DFT results

| formula | method | d(Hf–Cl) at the transition state for the bond being cleaved [Å] | abs(ν_imag) at the TS, rigid slab [cm^-1] | net Bader charge of the adsorbate at the transition state [e] | zero-point energy correction to the forward activation energy [eV] |
|---|---|---|---|---|---|
| reaction Hf(NH2)CpCl* → Hf(NH2)(Cp)* + Cl* on Hf/N-terminated HfN(100) | rev-vdW-DF2 | 3.34 | 61 | -0.66 | -0.02 |